r2SCAN ΔSCF on r2SCAN+rVV10 geometries gives a Cl atom (bonded to Ga) of gaseous gallium monochloride (GaCl) (isolated molecule) (remark: its lab check passed, but lacked some of these elements) an E_B(Cl 2p3/2) (E_vac = 0, calibrated to one experimental line) of 204.97 eV, a Cl 2p3/2 core-level shift with respect to H-bound Cl in gaseous HCl of -2.42 eV, a Cl 2p3/2 BE shift, initial-state part (reference: Cl bonded to H in gas-phase HCl) of -1.07 eV and a screening contribution to the Cl 2p3/2 binding energy shift with respect to Cl bound to H in gaseous HCl of -1.35 eV.
harmonic transition-state theory on optB88-vdW//rev-vdW-DF2 gives the reaction BH2N(CH3)2* → BHN(CH3)2* + H* on Mo(111) (remark: the same calculation in rev-vdW-DF2 missed its lab check on barriers) a log10 of the forward rate constant in s⁻¹ at 200 °C of 12.3, a log10 of the forward rate constant in s⁻¹ at 300 °C of 12.5, a log10 of the forward rate constant in s⁻¹ at 400 °C of 12.7, a log10 of the reverse rate coefficient in s⁻¹ per surface site at 300 °C, for unit coverages of the reacting species of 9.4 and a log10 of the probability of reaction per surface impingement from the gas at 300 °C of 0.0.
harmonic transition-state theory on optB88-vdW//rev-vdW-DF2 gives the reaction SiH2Cl* → SiH2* + Cl* on Ni/Si-terminated NiSi(010) (axes b < a < c) (remark: the same calculation in rev-vdW-DF2 missed its lab check on barriers) a log10 of the forward rate constant in s⁻¹ at 200 °C of 11.7, a log10 of the forward rate constant in s⁻¹ at 300 °C of 11.8, a log10 of the forward rate constant in s⁻¹ at 400 °C of 11.8 and a log10 of the reverse rate coefficient in s⁻¹ per surface site at 300 °C, for unit coverages of the reacting species of 6.2.
transition-state theory on rev-vdW-DF2//r2SCAN+rVV10 predicts that the reaction [C2H3O2]* + Hf(NEtMe)4 → NEtMe* + [C2H3O2]Hf(NEtMe)3* (Hf(NEtMe)4 = tetrakis(ethylmethylamido)hafnium) at a full inhibitor layer of acetic acid (bound by AcOH → C2H3O2* + ½ H2; 7.6 per nm²), less one molecule per cell, on clean ruthenium (0001) surface (1.57 nm² cell, gas at 10 Pa) (remark: not checked against measurements; from a constrained structure, not a true saddle; with estimated vibrations) has a decadic logarithm of the rate coefficient in s⁻¹ for reaction out of the adsorbed state at 250 °C of -20.1.
LAK on r2SCAN geometries predicts that an O atom (bonded to 1 In, 1 Ga and 1 Zn; 2.80 Å from the defect) at an O vacancy holding two H (charge +2; as one H on metal and a hydroxyl; the missing O was bonded to 2 Ga and 1 Zn; nearest metals Ga at 1.8 Å, Zn at 1.9 Å, Ga at 2.4 Å, In at 2.8 Å and Zn at 3.6 Å) in a-InGaZnO₄ (cooling rate 270 K/ps) (remark: such values missed their lab check; a learned potential made the glass; includes a lasting rearrangement of the glass) has a nuclear quadrupole coupling constant C_Q of ¹⁷O of 4.52 MHz.
rev-vdW-DF2 gives Cp adsorbed on Al/Ni-terminated NiAl(110) precovered with 3.7 I per nm² (1.64 nm² cell) a net Bader charge of the adsorbate of -0.90 e, a change in surface work function after adsorption of -0.20 eV and a highest harmonic vibrational frequency of the adsorbate of 3094 cm^-1.
r2SCAN with half a core hole predicts that the mean spectrum of 8 random O atoms in Ga₂O₃ with an amorphous structure (defect-free, quenched sample 1, 1 eV broadening, energy scale calibrated to ZnO's measured peak) (remark: such values missed their lab check; a learned potential made the glass) has an O K-edge absorption threshold (taken at a cross-section of 0.25 Mb) of 533.08 eV, a centroid energy of the O K-edge absorption spectrum between 528 and 548 eV of 539.54 eV, an O K-edge NEXAFS peak position (1st of 2) of 535.3 eV and an O K-edge absorption peak energy (2nd of 2 peaks) of 538.5 eV.
optB88-vdW//r2SCAN+rVV10 gives the reaction C3H9OSi* + H* → C3H10OSi at a full inhibitor layer of (dimethylamino)trimethylsilane (bound by SiMe3(NMe2) + H* → SiC3H9* + C2H7N; 2.8 per nm²) on amorphous SiO2 with 4.1 OH per nm² (1.45 nm² cell) (remark: r2SCAN+rVV10 missed its lab check on layers' densities and losses; one patch of a glass that a learned potential made; the slab has a lower form) a ΔE_rxn (adsorbed products) of 1.36 eV, a reaction energy with products at infinite separation of 2.21 eV and a desorption energy E_des of the gas-phase product of 0.84 eV.
binary-encounter-Bethe (BEB) theory on Hartree-Fock orbitals with an ωB97M-V threshold gives gaseous SnF2Cl (name: chlorodifluorotin) a maximum total electron ionization cross section σ_max of 7.69 Å².
rev-vdW-DF2 predicts that RhCp adsorbed on Rh(111) has a shortest Rh(adsorbate)–Rh(surface) bond length of 2.52 angstrom, an intra-adsorbate Rh–C bond length of 2.21 angstrom and a C-C bond length of the adsorbed species of 1.43 angstrom.
ωB97M-V/C-PCM//B3LYP-D4 predicts that the aqueous cleavage of the Si-H bond of SiH(SiH3)2-H (a cluster model of silicon) by water (3 further explicit waters, in pure water, associative path) (remark: this method missed its lab check) has a ΔG‡(25 °C, largest rise from reactants or any earlier minimum) of 137.3 kJ/mol and a log10(k_Eyring/s⁻¹) per bond at 25 °C in pure water of -11.3.
r2SCAN+rVV10 gives the ligand transfer F* + SiHCl(CH3)2 → Cl* + SiHF(CH3)2, which hands Cl to a top Al atom (originally bonded to 2 O and 2 F) on fluorinated α-Al2O3(0001), with 10.2 F per nm² (1.37 nm² cell) (remark: the starting site has a lower form) a ZPVE correction to the activation barrier from the adsorbed state of 0.00 eV, a ZPE correction to the transition-state energy (vs. separated reactants) of 0.02 eV, a ZPVE correction to the adsorption energy before reaction of 0.03 eV and a ZPVE correction to ΔE_rxn (separated products relative to separated reactants) of 0.00 eV.
PBE0-D3(BJ)//ωB97X-D3(BJ) gives the gas-phase dissociative electron attachment e⁻ + SiCl2(NH3) → SiCl(NH3) + Cl⁻ (remark: not checked against measurements) a thermodynamic energy threshold E_thr at 0 K of 0.87 eV.
RPBE//rev-vdW-DF2 predicts that scission of chemisorbed SiClF into adsorbed SiF and adsorbed Cl on CsCl-type RuSi(110) with Ru/Si termination has an energy barrier for the surface reaction from the adsorbed initial state of 0.75 eV.
RPBE on rescaled r2SCAN geometries gives the N-N pair (interstitial N) in Ir (Fm-3m) (108-site supercell, 2.71 Å apart, sharing 1 host neighbour, each N beside 4 Ir) (remark: not checked against measurements; the interaction reaches far, so further shells and periodic images may matter) an E_bind (> 0 attractive, < 0 repulsive) of -0.140 eV.
HSE06 on r2SCAN geometries gives an O atom (bonded to 4 In at 2.11 to 2.31 Å) in amorphous multicomponent oxide with In, Ga and Zn cations in a mole ratio of 4:1:1 (defect-free, quenched sample 2) (remark: such values missed their lab check; a learned potential made the glass) a nuclear quadrupole coupling constant C_Q of ¹⁷O of -2.37 MHz.